formula, symmetry, system, theory, remark, result, measured
BeCdO2, I-42d, external pressure of 12 GPa, r2SCAN+D3(BJ)-ATM, -, cell volume per atom 9.5 Å^3/atom, -
B3 magnesium telluride, -, uniaxial strain ∥ [001]: -1.2%, r2SCAN, -, mass density 3.751 g/cc; mean distance to the closest neighbouring atom 2.795 Å; shortest bond length from Mg to its first coordination sphere 2.795 Å; distance from magnesium to the furthest atom in its first coordination sphere 2.795 Å; mean transverse strain ε_trans 0.464 %, "unstrained MgTe (wurtzite, P63mc): density = 3.86 g/cm³ (calculated (X-ray) density)"
Zr2CuAl2, P4/mbm, -, PBEsol, -, N(E) within ~0.2 eV of EF 0.490 states/eV per atom, -
TiMo6Ga, Amm2, -, HSE06, "doubtful: the average over energy may be far from the value at the Fermi level itself, and can even change the other way", N(E) within ~0.2 eV of EF 0.648 states/eV per atom, -
Mg2ZrCu4Ge, P4/mmm, -, r2SCAN+SOC, -, cell volume per atom 15.3 Å^3/atom, -
Cd3HgSTe3, P3m1, -, BEEF-vdW, -, cell volume per atom 34.8 Å^3/atom, -
Sn8S3Se4Te, R3m, -, r2SCAN, -, mass density 5.636 g/cc; mean distance to the closest neighbouring atom 2.856 Å; cell length a 4.213 Å; lattice constant c 85.62 Å; d_avg (Sn site to first-shell neighbours) 3.000 Å, -
RuMo3CN, Imm2, -, r2SCAN, -, E_form -0.06 eV per atom, -